Relaxed structures from a DFT study of Ge on Al's site next to Li on Al's site in AlN (P63mc)

They can include metastable forms, forms that only their symmetry keeps from distorting, and reference structures, such as a clean host or a free molecule. Many lattices were held, and may come from another functional. Learned potentials proposed many of the starting structures, and made any amorphous part.

A supercell with the defect (78 Al, 1 Ge, 1 Li and 80 N atoms, charge +1, net moment 2 μB), relaxed in HSE06:
160
Lattice="-12.4285 0 0 6.2142 -5.3817 9.9579 -1.5536 13.4542 0" pbc="T T T"
Al -3.114 1.797 0.001
Al -10.94 4.514 0.023
Al -7.696 4.517 0.022
Al -4.648 4.486 0.002
Al -6.201 7.184 0.003
Al -3.107 7.172 0.001
Al -10.877 9.847 0.004
Al -1.558 9.835 0.005
Al -7.765 9.86 0.001
Al -4.662 9.864 0.001
Al -3.131 12.568 0.002
N -10.879 -0.908 1.877
N -7.767 -0.91 1.898
N -4.659 -0.9 1.9
N -1.552 -0.899 1.899
N -6.198 1.798 1.905
N -3.105 1.798 1.901
N -0.011 1.793 1.898
N -10.882 4.487 1.904
N -7.757 4.49 1.904
N -4.657 4.486 1.902
N -1.551 4.485 1.899
N -9.322 7.171 1.899
N -6.21 7.175 1.903
N -3.105 7.174 1.9
N -0.001 7.175 1.897
N -10.878 9.864 1.897
N -7.767 9.856 1.901
N -4.659 9.864 1.901
N -1.554 9.86 1.897
N -9.318 1.797 2.119
Al -10.929 0.888 2.501
Al -7.708 0.869 2.487
Al -4.65 0.898 2.486
Al -1.565 0.899 2.491
Al -6.201 3.585 2.498
Al -3.105 3.59 2.492
Al -0.009 3.587 2.499
Al -9.318 3.655 2.51
Al -10.88 6.29 2.496
Al -7.762 6.291 2.495
Al -4.656 6.278 2.492
Al -1.554 6.278 2.492
Al -9.319 8.966 2.49
Al -6.211 8.969 2.492
Al -3.111 8.963 2.494
Al -0.001 8.965 2.495
Al -10.854 11.645 2.498
Al -7.761 11.648 2.484
Al -1.578 11.637 2.496
Al -4.664 11.655 2.491
N -9.327 -1.793 4.384
N -6.218 -1.796 4.382
N -3.104 -1.796 4.396
N 0.008 -1.793 4.379
N -7.763 0.894 4.389
N -4.658 0.899 4.387
N -1.552 0.9 4.386
N 1.55 0.889 4.387
N -9.322 3.592 4.397
N -6.213 3.59 4.395
N -3.105 3.589 4.392
N 0 3.587 4.392
N -7.77 6.279 4.393
N -4.658 6.28 4.393
N -1.553 6.279 4.391
N 1.552 6.279 4.392
N -9.325 8.969 4.388
N -6.213 8.97 4.393
N -3.107 8.971 4.391
N -0.001 8.968 4.389
Al -7.768 -0.903 4.978
Al -4.667 -0.894 4.962
Al -1.546 -0.893 4.966
Al 1.555 -0.905 4.992
Al -9.318 1.79 4.976
Al -6.208 1.796 4.978
Al -3.106 1.795 4.978
Al -0.006 1.797 4.984
Al -7.76 4.487 4.984
Al -4.656 4.485 4.979
Al -1.555 4.487 4.983
Al 1.545 4.489 4.987
Al -9.325 7.177 4.981
Al -6.212 7.176 4.972
Al -3.104 7.178 4.982
Al -0.003 7.176 4.985
Al -7.77 9.865 4.976
Al -4.659 9.86 4.984
Al -1.553 9.863 4.984
Al 1.551 9.862 4.982
N -6.219 -3.586 6.874
N -3.111 -3.592 6.898
N 0.002 -3.583 6.874
N 3.106 -3.587 6.877
N -7.769 -0.898 6.876
N -4.67 -0.893 6.861
N -1.54 -0.892 6.862
N 1.556 -0.896 6.881
N -6.215 1.794 6.877
N -3.105 1.792 6.88
N 0.004 1.794 6.878
N 3.107 1.792 6.873
N -7.77 4.482 6.882
N -4.66 4.484 6.883
N -1.553 4.483 6.881
N 1.553 4.484 6.881
N -9.322 7.174 6.884
N -6.216 7.169 6.873
N -3.109 7.175 6.881
N -0.002 7.176 6.884
Al -3.104 -1.786 7.382
Al -7.77 6.277 7.44
Al -4.659 6.281 7.436
Al -6.217 -1.795 7.458
Al 0.005 -1.796 7.468
Al 3.108 -1.796 7.469
Al -7.769 0.896 7.464
Al -4.661 0.898 7.457
Al -1.549 0.899 7.461
Al 1.556 0.897 7.47
Al -6.213 3.586 7.463
Al -3.104 3.587 7.465
Al -0.001 3.588 7.469
Al 3.103 3.584 7.466
Al -1.555 6.279 7.473
Al 1.549 6.279 7.469
Al -6.227 8.964 7.465
Al -3.097 8.972 7.507
Al -0.003 8.972 7.475
Al 3.102 8.972 7.469
N -4.767 -4.552 9.349
N -3.103 -1.554 9.287
N -1.468 -4.516 9.365
N 1.569 -4.484 9.372
N 4.64 -4.486 9.37
N -6.219 -1.803 9.365
N 0.015 -1.79 9.37
N 3.11 -1.792 9.368
N -4.665 0.904 9.363
N -1.546 0.91 9.365
N 1.557 0.898 9.37
N 4.661 0.895 9.366
N -6.215 3.588 9.366
N -3.112 3.591 9.368
N 0.002 3.587 9.369
N 3.106 3.586 9.366
N -7.762 6.265 9.372
N -4.685 6.288 9.37
N -1.556 6.261 9.373
N 1.556 6.273 9.369
Li -3.117 -3.668 9.782
Ge -6.227 7.187 9.946
Al -6.24 -3.596 9.956
Al 0.003 -3.596 9.955
Al 4.653 -0.898 9.957
Al -6.224 1.796 9.957
Al -3.106 1.794 9.957
Al -3.084 7.205 9.956
Al -0.004 7.177 9.953

A supercell with the defect (78 Al, 1 Ge, 1 Li and 80 N atoms, charge +1), relaxed in HSE06:
160
Lattice="-12.4285 0 0 6.2142 -5.3817 9.9579 -1.5536 13.4542 0" pbc="T T T"
Al -12.503 1.826 0.022
Al -9.255 1.828 0.023
Al -3.12 1.797 0.001
Al -4.665 4.484 0.002
Al -1.567 4.495 -0.001
Al -9.32 7.144 0.004
Al -12.427 7.157 0.004
Al -6.21 7.174 0
Al -3.114 7.17 0.001
Al -7.746 9.877 0.001
Al -6.21 12.561 0
N -7.758 -0.896 1.898
N -4.664 -0.892 1.901
N -1.571 -0.892 1.903
N -9.315 1.798 1.903
N -6.218 1.794 1.899
N -3.111 1.797 1.902
N -0.011 1.8 1.903
N -10.877 4.481 1.897
N -7.767 4.485 1.897
N -4.664 4.483 1.903
N -1.557 4.487 1.898
N -9.322 7.168 1.896
N -6.215 7.174 1.9
N -3.11 7.168 1.901
N 0.001 7.175 1.896
N -10.872 9.856 1.876
N -7.77 9.865 1.898
N -4.663 9.866 1.9
N -1.555 9.854 1.897
N -10.878 -0.889 2.119
Al -7.76 0.897 2.498
Al -4.663 0.9 2.491
Al -1.567 0.895 2.497
Al -10.879 0.968 2.512
Al -9.318 3.601 2.495
Al -6.215 3.587 2.491
Al -3.11 3.589 2.491
Al -0.007 3.601 2.496
Al -10.876 6.273 2.493
Al -7.763 6.275 2.493
Al -4.664 6.276 2.491
Al -1.559 6.277 2.491
Al -9.298 8.946 2.494
Al -6.211 8.965 2.49
Al -3.115 8.959 2.483
Al -0.022 8.955 2.497
Al -1.614 11.632 2.483
Al -10.821 11.652 2.499
Al -7.757 11.662 2.489
Al -4.672 11.662 2.485
N -9.32 -1.801 4.385
N -6.217 -1.791 4.386
N -3.11 -1.791 4.385
N -0.005 -1.796 4.386
N -7.77 0.897 4.392
N -4.663 0.899 4.391
N -1.555 0.9 4.393
N 1.553 0.903 4.397
N -9.323 3.589 4.39
N -6.218 3.588 4.391
N -3.106 3.589 4.392
N 0 3.59 4.392
N -7.77 6.28 4.39
N -4.664 6.28 4.393
N -1.552 6.28 4.388
N 1.553 6.278 4.387
N -9.331 8.97 4.378
N -6.218 8.968 4.396
N -3.105 8.968 4.381
N 0.004 8.971 4.383
Al -7.764 -0.893 4.983
Al -4.662 -0.896 4.976
Al -1.56 -0.894 4.977
Al 1.549 -0.899 4.976
Al -9.316 1.8 4.988
Al -6.215 1.795 4.979
Al -3.11 1.794 4.977
Al -0.009 1.8 4.987
Al -7.77 4.488 4.983
Al -4.662 4.485 4.97
Al -1.554 4.488 4.98
Al 1.554 4.487 4.985
Al -9.323 7.172 4.983
Al -6.217 7.169 4.985
Al -3.107 7.176 4.975
Al 0.001 7.172 4.981
Al -7.777 9.871 4.964
Al -4.656 9.87 4.961
Al -1.555 9.862 4.977
Al 1.55 9.859 4.991
N -6.228 -3.582 6.861
N -3.099 -3.583 6.861
N 0.001 -3.587 6.875
N 3.104 -3.585 6.88
N -7.773 -0.895 6.878
N -4.663 -0.899 6.878
N -1.552 -0.897 6.876
N 1.553 -0.897 6.872
N -6.216 1.793 6.882
N -3.107 1.791 6.88
N 0 1.794 6.881
N 3.105 1.794 6.881
N -7.768 4.483 6.879
N -4.66 4.479 6.871
N -1.554 4.484 6.883
N 1.554 4.486 6.883
N -9.325 7.182 6.873
N -6.212 7.173 6.899
N -3.104 7.178 6.874
N 0 7.178 6.876
Al -6.216 3.591 7.435
Al -3.106 3.585 7.437
Al -6.218 8.978 7.38
Al -6.219 -1.792 7.459
Al -3.106 -1.792 7.456
Al 0 -1.794 7.464
Al 3.103 -1.793 7.47
Al -7.772 0.899 7.465
Al -4.662 0.894 7.463
Al -1.551 0.896 7.463
Al 1.553 0.896 7.469
Al 0.003 3.589 7.468
Al 3.107 3.59 7.473
Al -7.782 6.279 7.507
Al -4.649 6.273 7.465
Al -1.55 6.282 7.469
Al 1.554 6.282 7.474
Al -3.105 8.968 7.457
Al -0.002 8.968 7.468
Al 3.101 8.967 7.467
N -4.664 -4.24 9.287
N -4.559 6.213 9.35
N -1.551 -4.494 9.364
N 1.549 -4.483 9.367
N 4.644 -4.481 9.368
N -6.223 -1.782 9.362
N -3.103 -1.784 9.362
N -0.002 -1.796 9.366
N 3.103 -1.79 9.369
N -4.662 0.894 9.367
N -1.552 0.9 9.364
N 1.55 0.891 9.368
N 4.662 0.905 9.366
N -6.191 3.598 9.369
N -3.115 3.574 9.371
N -0.004 3.583 9.368
N 3.106 3.57 9.372
N -7.855 6.246 9.362
N -1.536 6.278 9.369
N 1.535 6.28 9.371
Li -6.215 7.098 9.768
Ge -4.651 4.497 9.944
Al 0.006 -3.589 9.956
Al -4.664 -0.901 9.957
Al -1.542 -0.89 9.956
Al 1.556 4.487 9.952
Al 4.635 4.515 9.953
Al -3.084 7.168 9.955
Al 3.104 7.165 9.952
